Computed values

Within r2SCAN+U+rVV10, BaFe2I8 (C2/m) is found to have an atomic volume of 43.7 Å³ per atom.